Computed values

Calculations on C substituting for Al in alpha-Al2O3 (No. 167) (total spin moment of 1 μB in the -2 charge state and 2 μB in the -3 charge state) with HISS (remark: one charge is never the lowest (negative U); the spin is unsure; such values missed their lab check) yield a luminescence band width at 0 K for capture of a hole by the defect with charge -3 of 0.75 eV.

Calculations on a defect pair of a vacant Ga site and S substituting for O in monoclinic Ga2O3 (on the 4-fold O-coordinated Ga site (mean Ga–O 1.84 Å) and the 4-fold Ga-coordinated O site (mean O–Ga 2.01 Å), magnetic moment 1 μB in the +2 charge state and 0 μB in the +1 state, metastable configuration for charges +2 and +1) with DD-r²SCAN (remark: it has rearranged away from the named sites; one charge is never the lowest (negative U); the same atoms are lower as another defect; the host also self-traps holes; such values missed their lab check) yield a luminescence band width at 0 K for capture of a hole by the defect with charge +1 of 0.54 eV.

Calculations on a defect pair of an interstitial H atom and Al substituting for Si in 4H-SiC (at a cubic (k) Si lattice site, total spin moment 1 μB in the -1 charge state and 0 μB in the -2 charge state) with DD-r²SCAN (remark: one charge is never the lowest (negative U); the pair isn't bound at some charges; such values missed their lab check) yield an emission bandwidth at 0 K for electron capture by a center of charge -1 of 0.59 eV and a luminescence band width at 0 K for capture of a hole by the defect with charge -2 of 0.48 eV.